DFT results

gaseous InMe2F, name: fluorodimethylindium | B2GP-PLYP-D3(BJ)//ωB97X-D3(BJ) (remark: not checked against measurements) | IE_v 9.93 eV | AIE 9.04 eV | adiabatic electron affinity EA_ad 0.61 eV | VDE of the anion 1.48 eV
Si-doped tetragonal ZrO2 (P42/nmc) with 3.12% of the cation sites substituted, no applied stress, one SQS realization with cell contents Zr31SiO64 | DFT (PBEsol) (remark: the same calculation in r2SCAN+rVV10 missed its lab check) | mean static dielectric constant at fixed strain 43.6 | lowest eigenvalue of the clamped static dielectric tensor 21.7 | intermediate principal low-frequency dielectric constant at constant strain, ionic plus electronic 54.1 | maximum principal value of the clamped static dielectric tensor (constant strain) 54.9